Computed values

ScB₂N₃ (space group #156) by PBEsol => formation energy -0.79 eV/atom
cubic spinel ZnIn₂O₄ by HSE06@PBE => calculated smallest direct gap 2.869 eV
ordered Sc₀.₃₇₅Ga₀.₂₅Al₀.₃₇₅N (space group #156), at the lattice parameters of In₃Ga₂Al₃N₈ by PBE => mean distance to the nearest neighbour 1.994 Å, mean distance from the Sc site to its 4 nearest neighbours 2.090 Å
barium titanium lead oxide (Ba₃Ti₂PbO₉) (space group #38), at a pressure of 4 GPa by CHGNet 0.3.0 (machine-learned potential) => volume 13.8 Å³/atom